Calculated properties

TiHfZrGeO8 (Pm, #6) by revPBE (remark: doubtful: it includes the strain energy of another functional's geometry) → energy of mixing from ZrTi2GeO8 and ZrHf2GeO8 in the Pm structure 6.596 meV/atom